Computed values

With r2SCAN meta-GGA, we obtain for NiAl6Si2 in P-62m a L* of 86, a CIELAB red-green coordinate a* of 0.00, a b* of -3 and a C*$_{ab}$ of 3.

Calculations on Ba2InOsO6 in Fm-3m with r2SCAN meta-GGA yield a bulk modulus K of 161 GPa.

Calculations on MnP4O12 in P21/c with r2SCAN+U yield an energy separation between the spin-up and spin-down valence band maxima of 0.01 eV and an energy of the other spin channel's band edge above the conduction band minimum of 1.12 eV.

With r2SCAN meta-GGA, we obtain for Ce$_{3}$Ni$_{2}$Sn$_{7}$ in Cmmm an absorptive part of the interband relative permittivity at 0.5 eV of 67, an absorptive part of the interband relative permittivity at 0.75 eV of 50, an absorptive part of the interband relative permittivity at 1 eV of 45, an absorptive part of the interband relative permittivity at 1.25 eV of 35, an absorptive part of the interband relative permittivity at 1.5 eV of 27 and an absorptive part of the interband relative permittivity at 2 eV of 23.

Calculations on VCoPdPt in I$\bar{4}$m2 with r2SCAN meta-GGA yield a vanadium electric field gradient (V$_{zz}$) of -0.04 ×10²¹ V/m², a cobalt electric field gradient (V$_{zz}$) of 4.25 ×10²¹ V/m², an electric field gradient asymmetry η at the cobalt nucleus of 0.00, a magnitude of C$_{Q}$(Co) of 43.2 MHz, a highest Co NQR frequency of 9.25 MHz and a palladium electric field gradient (V$_{zz}$) of -6.91 ×10²¹ V/m².

With r2SCAN meta-GGA, we obtain for TaNbNiPt in P4mm a Ta 5d orbital occupancy per atom of 3.9, an E$_{F}$-referenced center of mass of the occupied Ta 5d partial DOS of -2.96 eV, a Nb 4d orbital occupancy per atom of 4.3, an E$_{F}$-referenced center of mass of the occupied Nb 4d partial DOS of -2.65 eV, a Ni 3d orbital occupancy per atom of 8.8 and an E$_{F}$-referenced center of mass of the occupied Ni 3d partial DOS of -2.08 eV.

With r2SCAN meta-GGA, we obtain for Ti$_{2}$Fe$_{3}$Zn in P6$_{3}$/mmc a magnetization M of 0.6 μB/atom.

Calculations on YZrBi in P4/nmm with r2SCAN+rVV10 yield a real part of the relative permittivity at 633 nm of 4.6 and an optical dielectric constant (imaginary part, 633 nm) of 11.

Calculations on Cu2TiSe3 in P21/m with r2SCAN+rVV10 yield an in-plane electron effective mass of 0.57 m_e, an electron DOS effective mass of 1.8 m_e, an effective density of states in the conduction band at room temperature of 6.2e+19 per cm³, an energy distance from the lowest conduction band to the next of 0.03 eV, a hole eff. mass of 1.0 m_e and an in-plane hole effective mass m*$_{h}$,∥ of 0.70 m_e.

With r2SCAN+rVV10, we obtain for HgOsO$_{4}$ in C2/c an average partial charge on mercury by Bader partitioning of 0.34 e, an average partial charge on osmium by Bader partitioning of 2.75 e and an average partial charge on oxygen by Bader partitioning of -0.77 e.

With r2SCAN meta-GGA, we obtain for CsKPdF$_{6}$ in P3m1 a formation energy of -2.3 eV atom⁻¹.

Calculations on AgScSnSe$_{3}$ in Cmcm with r2SCAN meta-GGA yield a stiffness coefficient c$_{11}$ of 74.6 GPa, a stiffness coefficient c$_{12}$ of 20.1 GPa, a stiffness coefficient c$_{13}$ of 29.3 GPa, a stiffness coefficient c$_{22}$ of 38.9 GPa, a stiffness coefficient c$_{23}$ of 30.7 GPa and a stiffness coefficient c$_{33}$ of 148 GPa.

With r2SCAN meta-GGA, we obtain for ScHfRhCu in F$\bar{4}$3m a G-modulus of 47.8 GPa, an E of 129 GPa, a transverse contraction ratio of 0.35, a ρ of 9.57 g/cm3, a B of 143 GPa and a universal anisotropy factor A$_{U}$ of 0.17.

Calculations on La2CoSb4 in P-4m2 with r2SCAN+rVV10 yield a maximum spin moment within an atomic sphere of 1.64 Bohr magnetons.

Calculations on FrBaSbS4 in P21/m with r2SCAN + spin-orbit coupling yield a VB spin splitting of 0.00 meV, a linear-in-k valence-band spin-splitting parameter of 0.00 eV Å, a conduction band spin-splitting energy of 0.00 meV and a conduction-band spin-splitting coefficient α of 0.00 eV Å.

With r2SCAN meta-GGA, we obtain for Co4GaAl3 in Pmmm a L* of 76, a CIELAB red-green coordinate a* of -1, a b* of 10 and a C*$_{ab}$ of 10.

Calculations on Ba$_{2}$PbNpO$_{6}$ in C2/m with r2SCAN+U yield a maximum spin moment within an atomic sphere of 1.10 Bohr magnetons.

With r2SCAN meta-GGA, we obtain for Ba$_{5}$Au$_{4}$In in P4/mmm a G-modulus of 14.8 GPa, an E of 38.8 GPa, a transverse contraction ratio of 0.31, a ρ of 7.99 g/cm3, a B of 33.3 GPa and a universal anisotropy factor A$_{U}$ of 0.03.

Calculations on NiRh2Ir in Pmmm with r2SCAN meta-GGA yield a nickel electric field gradient (V$_{zz}$) of -4.14 ×10²¹ V/m², an electric field gradient asymmetry η at the nickel nucleus of 0.69, a magnitude of C$_{Q}$(Ni) of 16.2 MHz, a highest Ni NQR frequency of 8.73 MHz, a rhodium electric field gradient (V$_{zz}$) of -1.71 ×10²¹ V/m² and an electric field gradient asymmetry η at the rhodium nucleus of 0.60.

Calculations on Ca$_{6}$HfO$_{8}$ in Fm$\bar{3}$m with r2SCAN meta-GGA yield a stiffness coefficient c$_{11}$ of 206 GPa, a stiffness coefficient c$_{12}$ of 60.6 GPa and a stiffness coefficient c$_{44}$ of 75.1 GPa.

With r2SCAN meta-GGA, we obtain for Y$_{5}$Ag$_{2}$Ga$_{2}$ in Cmce a hyperbolic window width of 0.00 eV and a mean imaginary part of the interband dielectric function from 800 to 2500 nm of 37.

With r2SCAN meta-GGA, we obtain for Ta$_{4}$AuSiC$_{2}$ in P$\bar{6}$m2 a C 2p orbital occupancy per atom of 3.3 and an E$_{F}$-referenced center of mass of the occupied C 2p partial DOS of -5.18 eV.

With r2SCAN+rVV10, we obtain for CrTaTe4 in C2/m a magnitude of C$_{Q}$(Ta) of 1190 MHz and a highest Ta NQR frequency of 244 MHz.

Calculations on NH4Zn(NH3)PO4 in P21/c with r2SCAN + spin-orbit coupling yield a VB spin splitting of 0.00 meV, a linear-in-k valence-band spin-splitting parameter of 0.00 eV Å, a conduction band spin-splitting energy of 0.00 meV and a conduction-band spin-splitting coefficient α of 0.00 eV Å.

Calculations on Th$_{3}$Au$_{4}$ in R$\bar{3}$ with r2SCAN meta-GGA yield a L* of 82, a CIELAB red-green coordinate a* of -1, a b* of 10 and a C*$_{ab}$ of 10.

With r2SCAN+rVV10, we obtain for Tl$_{2}$AgCaBr$_{5}$ in Cmc2$_{1}$ an occupied Br 4p band center relative to the valence band maximum of -2.13 eV.

With HSE06 hybrid DFT, we obtain for CH$_{4}$LiO$_{3}$P in P2$_{1}$/c a calculated lowest direct bandgap of 7.77 eV and a bandgap calculated with spin–orbit coupling (SOC) of 7.59 eV.

Calculations on Rh$_{4}$GaSb in Cmcm with r2SCAN meta-GGA yield a volume-normalised absorption cross-section of a small spherical particle in water over 400–700 nm of 14 μm²/μm³ and a volume-normalised absorption cross-section of a small spherical particle in water over 700–1350 nm of 3.4 μm²/μm³.

Calculations on Ba$_{3}$Pd$_{3}$Ga$_{8}$ in Immm with r2SCAN meta-GGA yield a hyperbolic window width of 0.00 eV and a mean imaginary part of the interband dielectric function from 800 to 2500 nm of 28.

Calculations on thallium(I) chlorate (TlClO$_{3}$) in R3m with r2SCAN meta-GGA yield an O 2p orbital occupancy per atom of 4.7 and an occupied O 2p band center relative to the valence band maximum of -2.72 eV.

Calculations on HfMnIn$_{5}$ in P4/mmm with r2SCAN meta-GGA yield a G-modulus of 22.7 GPa, an E of 61.1 GPa, a transverse contraction ratio of 0.35, a ρ of 8.64 g/cm3, a B of 62.9 GPa and a universal anisotropy factor A$_{U}$ of 2.0.

With r2SCAN meta-GGA, we obtain for Y$_{3}$In$_{5}$ in Cmcm a L* of 78, a CIELAB red-green coordinate a* of 1, a b* of 2 and a C*$_{ab}$ of 2.